(Sb, N) co-doped anatase TiO$_{2}$ (1 Sb_Ti + 1 N_O in 16 f.u.), lowest-energy configuration found, zero stress, space group Pm | r²SCAN+rVV10 (remark: not checked against measurements) | mean distance between titanium and its coordinating neighbours: 1.948 Å | minimum first-shell bond length R$_{min}$ of Ti: 1.866 Å | CN_eff(Ti): 5.9 | maximum atomic displacement of Ti relative to its ideal position: 0.11 Å | mean distance between antimony and its coordinating neighbours: 1.983 Å | minimum first-shell bond length R$_{min}$ of Sb: 1.949 Å
S at a subsurface interstitial site of Si-terminated NiSi$_{2}$(111), 2.0 S/nm², most stable site at depth ≤ 2.58 Å | rev-vdW-DF2 (remark: a host atom moved far off its site; metastable, as a structure with a displaced host atom lies lower) | height of S relative to the top atomic plane of the clean surface: -2.14 Å | d$_{min}$(S–Si): 2.14 Å | d$_{min}$(S–Ni): 2.18 Å | AIM atomic charge q_S: -1.16 e
N on O's site in amorphous Ga-Zn oxide (Ga:Zn = 2:1), at an O site originally bonded to Ga at 1.82 Å, Ga at 1.95 Å, Zn at 1.98 Å | DFT-r2SCAN (remark: a learned potential made the glass; not checked against measurements, and a related check on crystals missed; a single hole may be bound too weakly; one site in one model) | effective electron correlation energy (U): 0.44 eV
reaction AlCl3* → AlCl2* + Cl* on Al-terminated θ-CuAl2(001) precovered with 2.2 Me-amd per nm², 1.83 nm² cell, Me-amd: N,N'-dimethylacetamidinate | rev-vdW-DF2 (remark: the layer has a lower arrangement that the search missed; the saddle has no imaginary mode on a rigid slab; the layer rearranges into a lower form than its reference) | r(Al···Cl) of the scissile bond in the transition structure: 2.67 Å | net Bader charge of the adsorbate at the transition state: -1.18 e | zero-point energy contribution to the forward activation barrier: -0.02 eV
Ag at the Σ9 (221)[1-10] symmetric tilt grain boundary in fcc Rh, substituting for Rh, 4.62 solute atoms per nm² | r²SCAN + Landauer transport (remark: this method missed its lab check on pure metals' clean boundaries; may not be converged) | Δγ$_{GB}$ (specific resistance change from the clean GB): 0.15 fΩ m² | ASR (area-specific resistance): 0.554 fΩ m² | mean electron reflectance: 55.5 % | areal Landauer conductance: 1.002 ×10¹⁵ S/m²
α-cristobalite SiO$_{2}$(101) with a single-silanol surface concentration of 4.9 × 10¹⁴ cm⁻², reaction O-Si(SiCl3)Cl2* + OH → O-Si(SiCl3)Cl(OH)* + Cl (ligand's substitution by a radical; following O-H* + Si2Cl6 → O-Si(SiCl3)Cl2* + HCl; the grafted Si is bonded to one O of the surface; SiCl3 = trichlorosilyl), 1.63 nm² supercell | r²SCAN+rVV10 (remark: not checked against measurements; a barrierless path may exist) | barrier height ΔE‡ referenced to the adsorbed reactant state: 0.02 eV | transition-state energy relative to the separated reactants: -0.25 eV | backward activation energy from the adsorbed product complex: 0.83 eV | largest energy rise from any state to any later state along the reaction coordinate, including product desorption: 0.33 eV
inward diffusion of F at the Si/Ti-terminated Ti5Si3(0001) surface, the most weakly bound atom of an adsorbed layer of 4.2 F atoms/nm² (2 per cell), with the others left on the surface, from its most stable site on the surface to that up to 2.15 Å deep | RPBE + harmonic transition-state theory on rescaled rev-vdW-DF2 geometries and vibrations (remark: not checked against measurements; the saddle leads to a state with another adatom moved) | log₁₀ rate constant (s⁻¹) at 200 °C: -5.4 | log₁₀ rate constant (s⁻¹) at 300 °C: -2.3 | log₁₀ rate constant (s⁻¹) at 400 °C: -0.2
SiI$_{2}$OC(CH$_{3}$)(CHC(CH$_{3}$)(O))* → SiIOC(CH$_{3}$)(CHC(CH$_{3}$)(O))* + I* on Ni/Si-terminated NiSi(010) (axes b < a < c) | optB88-vdW//rev-vdW-DF2 (remark: not checked against measurements) | ΔE$_{r}$ (each adsorbed species calculated separately): -0.68 eV
gaseous BaMe, name: methylbarium | binary-encounter-Bethe (BEB) theory on G0W0 levels//ωB97X-D3(BJ) (remark: not checked against measurements; too low, as an outer core shell is left out) | total electron impact ionisation cross-section at 50 eV: 11.0 Å² | total electron impact ionisation cross-section at 70 eV: 10.2 Å² | total electron impact ionisation cross-section at 100 eV: 8.94 Å² | total electron impact ionisation cross-section at 200 eV: 6.19 Å² | total electron impact ionisation cross-section at 500 eV: 3.30 Å² | total electron impact ionisation cross-section at 1000 eV: 1.92 Å²
amorphous In-Zn oxide (In:Zn = 5:1), In atom (bonded to 5 O; 2.77 Å from the defect) at interstitial H (charge +1; as a hydroxyl; nearest metals In at 2.6 Å, In at 2.8 Å, In at 2.9 Å, In at 2.9 Å and In at 3.1 Å) | LAK on r²SCAN geometries (remark: such values missed their lab check, which had only other elements; a learned potential made the glass) | C_Q (e²qQ/h) of ¹¹⁵In: 312 MHz
Al2Y [Fd-3m], interstitial N next to a vacancy of Al | DFT-r2SCAN (remark: not checked against measurements) | ΔE$_{f}$ relative to the most stable N site (Al-rich limit set by E$_{f}$ = 0 for a native defect): 2.27 eV | ΔE$_{f}$ relative to the most stable N site (Y-rich limit set by E$_{f}$ = 0 for a native defect): 0.93 eV | formation energy relative to the most stable N site, at the midpoint of the chemical potential range: 1.60 eV
rock-salt CaO with 2 Zn for Ca in 16 formula units, one quasi-random cell, stress-free, space group Fmmm | DFT (LDA) (remark: not checked against measurements) | calculated electronic band gap: 3.74 eV
interstitial N near the interface of SiO2 on Si3N4, 1.7 Å into the amorphous SiO2 from interface 1, bonded to 3 Si at charge +1, bonded to 2 Si at charge -3 | DFT-HSE06 (remark: one site in one model; includes a wider rearrangement of the stack; the defect moves or rebonds away from this site; not converged with the cell's size; its depth differs with its charge; this method missed its lab check) | 0/-1 CTL referenced to the VBM of amorphous Si$_{3}$N$_{4}$: 1.01 eV | E$_{c}$ − E(0/-1), amorphous Si$_{3}$N$_{4}$: 3.43 eV | 0/-1 CTL referenced to the VBM of amorphous SiO$_{2}$: 3.42 eV | E$_{c}$ − E(0/-1), amorphous SiO$_{2}$: 4.05 eV | -1/-3 CTL referenced to the VBM of amorphous Si$_{3}$N$_{4}$: 1.81 eV | E$_{c}$ − E(-1/-3), amorphous Si$_{3}$N$_{4}$: 2.63 eV
monoclinic HfO2 [P21/c], Lu on Hf's site next to a vacancy of O, charge -1, on the O site with 4 Hf at 2.14 to 2.25 Å, atom: Lu with 6 O at 2.14 to 2.29 Å, part of the defect | HSE06 ΔSCF on r²SCAN geometries (remark: such values missed their lab check, which had only other elements) | Lu 4d BE shift referenced to the lutetium-on-hafnium defect with charge -1: -0.16 eV
niobium nitride [P$\bar{6}$m2], interstitial F, energetically preferred site, F with 3 Nb and 6 N neighbors, referenced to F$_{2}$ gas | r²SCAN+rVV10 on rescaled r²SCAN geometries (remark: not checked against measurements) | dissolution energy neglecting zero-point vibrations: 0.34 eV | E$_{sol}$ incl. r2SCAN ZPE: 0.42 eV
cubic Y2O3 [Ia-3], Hf on Y's site next to interstitial H, charge 0, on the Y site with 6 O at 2.28 Å, atom: Y with 6 O at 2.23 to 2.43 Å and 1 H at 2.28 Å, 2.3 Å from the defect | HSE06 ΔSCF on r²SCAN geometries (remark: such values missed their lab check, which had only other elements) | Y 3d BE shift referenced to the same crystallographic site in the pristine host: 0.04 eV | Y 3d BE shift referenced to the mean over Y sites in the pristine host: 0.01 eV
reduced-density amorphous InGaZnO$_{4}$ (ρ = 5.24 g cm⁻³), H atom (neighbours Ga at 1.53 Å (which has 3 O), Zn at 2.08 Å (3 O); nearest O at 2.12 and 2.71 Å) at an O vacancy with one H 3.9 Å away (charge 0; as H on metal; the missing O was bonded to 1 In, 2 Ga and 1 Zn; the metals nearest to the vacant site are In at 2.0 Å, Zn at 2.3 Å, Zn at 2.4 Å, In at 2.6 Å and Zn at 3.5 Å) | LAK on r²SCAN geometries (remark: a learned potential made the glass; it may ionize in a larger cell; this form is never the stable one in HSE06) | integrated s spin density within the atom's PAW sphere: 0.003 electrons
CH$_{3}$CH(CH$_{3}$)NCCH$_{3}$ adsorbed on the Al/Cu-terminated (001) surface of η2-CuAl, indexed with b < c < a | rev-vdW-DF2 | net Bader charge of the adsorbate: -0.93 e | change in work function due to adsorption of one adsorbate per 1.23 nm²: -0.69 eV | upper end of the adsorbate's harmonic vibrational spectrum: 3012 cm-1
interstitial F in amorphous In-Ga-Zn oxide (In:Ga:Zn = 1:1:4), Fermi level at the conduction band minimum, against ½F2 | HSE06 (relaxed in HSE06) (remark: a learned potential made the glass; not checked against measurements) | standard deviation of the site-dependent formation energy for the charge state q = -1: 0.23 eV
monoclinic zirconia, Ta–Mg complex ($\mathrm{Ta_{Zr}}$–$\mathrm{Mg_{Zr}}$), charge 0, spin 1/2, about C1 symmetry, nucleus: Zr with 7 O at 2.06 to 2.26 Å, 2.26 Å from the atom with the most spin | DFT-HSE06 (remark: this charge is never the stable one; the isotropic part is numerically unsure by about 3 MHz; the isotropic part lacks core polarization) | ⁹¹Zr isotropic hyperfine coupling constant: 9.95 MHz
one hydrogen atom incorporated in MnP-type RhSi at the rhodium lattice site 0.8 Å below the (011) surface terminated by silicon, b < a < c, H at the edge of the vacancy, including the vacancy formation energy | rev-vdW-DF2 (remark: metastable, as the impurity lies lower away from the site) | height of H relative to the top atomic plane of the clean surface: -0.28 Å | off-center displacement of H: 1.40 Å | d$_{min}$(H–Rh): 1.71 Å | d$_{min}$(H–Si): 1.79 Å | AIM atomic charge q_H: -0.32 e | greatest distance moved by a host atom: 0.18 Å
amorphous Al$_{2}$O$_{3}$ with one added Ta atom, charge q = +3, E$_{F}$ − E$_{VBM}$ = E$_{g}$/2, mean of the per-cell minimum-energy sites | HSE06 on r²SCAN geometries (remark: not checked against measurements; a learned potential made the glass) | solution energy referenced to the isolated Ta atom: -7.02 eV
titanium disilicide [Cmcm], Hf diffusing by the vacancy mechanism, on the Ti site, paired with a V_Ti, axes a < c < b | DFT-r2SCAN (remark: not checked against measurements; activation energies built on it missed their lab check) | activation energy for migration in the [001] direction: 5.66 eV | upper bound on E$_{m}$ for in-plane migration in (010): 6.28 eV | energy of the highest solute–vacancy exchange transition state above the lowest-energy solute–vacancy pair: 5.66 eV
zinc-blende SiC (3C, F-43m) with 3.12% Cd substitution on the Si sublattice (1.5×10²¹ dopants/cm³), periodic neutral impurities, r2SCAN lattice of the undoped host, spin-orbit coupling neglected | HSE06 on r²SCAN geometries (remark: not checked against measurements; the valence band edge is ill-defined) | calculated mean height above the valence band edge of the majority-spin impurity band in the forbidden gap: 0.14 eV | calculated E$_{bottom}$(in-gap impurity band, majority spin) − E$_{V}$: -0.03 eV | calculated top of the majority-spin in-gap impurity band relative to the VBM: 0.22 eV | fractional occupation of the majority-spin impurity band in the band gap: 100 % | Cd site-projected character of the majority-spin impurity band (IB) within the bandgap: 13 % | in-gap IB weight on the NN atoms of Cd (majority spin, ↑): 32 %
magnesium oxide, vacancy–Ga complex ($\mathrm{Vac_{Mg}}$–$\mathrm{Ga_{Mg}}$), charge 0, spin 1/2, about Cs symmetry, nucleus: O with 5 Mg at 2.00 to 2.05 Å, 3.05 Å from the atom with the most spin | DFT-HSE06 (remark: HSE06, which gave the structure, may spread the hole too far) | PAW-sphere p spin population of the atom: 0.031 electrons
gaseous SeMe(NEt2), name: (diethylamido)(methyl)selenium | ωB97M-V without VV10//ωB97X-D3(BJ) (remark: not checked against measurements) | electronic contribution to the mean static polarizability: 15.0 Å³
Al–Gd co-doped polar o-phase Hf$_{0.5}$Zr$_{0.5}$O$_{2}$ (Pca2_1) with Al on 3.12% and Gd on 3.12% of cation sites, compensated by vacancies on 1.56% of O sites, 0 GPa, Hf$_{15}$Zr$_{15}$AlGdO$_{63}$ quasirandom supercell, single configuration | DFT (LDA) | ⟨ε^S⟩, static relative permittivity: 23.1 | static dielectric tensor component ε$_{11}$ at fixed strain, with 1 along the long axis a: 19.6 | static dielectric tensor component ε$_{22}$ at constant strain: 24.9 | static k value along the polar c axis at fixed strain: 24.8
rutile (titanium dioxide), Re substituting for Ti, net magnetization 1 μB (q = +2), 2 μB (q = +1), metastable geometry for q = +1 | HISS (remark: depends on the cell's size; this method missed its lab check) | transition level ε(2+/+) measured from the VBM: 2.48 eV | transition level ε(2+/+) measured down from the CBM: 1.67 eV
bare (0001) surface of hexagonal La$_{2}$O$_{3}$, band of the Hf-Cl stretch of Cl bonded to Hf (mixed with the La-O stretch of O bonded to Hf and two La; one mode per cell) at the reacting site after the step HfCl4 → HfCl3* + Cl*, cell area 1.2 nm² | DFT-PBEsol (remark: not checked against measurements; other bonds also changed, which the equation doesn't show; the product may have lower forms; rough, from few k-points) | total in-plane IR intensity per cell (both components added): 42 km/mol
silicon, S–In complex ($\mathrm{S_{Si}}$–$\mathrm{In_{Si}}$), charge 0, spin 1/2, about C3v symmetry, nucleus: Si with 4 Si at 2.35 to 2.36 Å, 5.86 Å from the atom with the most spin, mean of 3 alike | DD-PBE0 on HSE06 geometries (remark: probably depends on the cell's size; the isotropic part lacks core polarization) | Fermi-contact hyperfine coupling a for silicon-29: -16.9 MHz | b(²⁹Si) (A∥ = a + 2b): -0.29 MHz
amorphous InGaZnO_x (In/Ga/Zn molar ratio 2/3/1), Ga atom (bonded to 4 O; 3.96 Å from the defect) at interstitial H (charge -1; as a hydroxyl; nearest metals Ga at 2.4 Å, Ga at 2.5 Å, In at 2.6 Å, Ga at 2.7 Å and In at 2.9 Å) | HSE06 on r²SCAN geometries (remark: such values missed their lab check; a learned potential made the glass; it may ionize in a larger cell; metals trap two of the electrons, and in HSE06 such forms are almost never as stable as charge +1) | ⁷¹Ga quadrupole coupling constant (C_Q): 14.3 MHz
adsorbate-free Ta(110), band of the bend of CH bonded to two C and two Ta (the 2nd highest in wavenumber of 9 such; 2 modes per cell) at the reacting site after the step RuCp2 → Ru(C5H5)* + C5H5*, cell area 1.2 nm² | r²SCAN+rVV10 (remark: the product may have lower forms) | portion of the band attributable to the stated motion: 76 %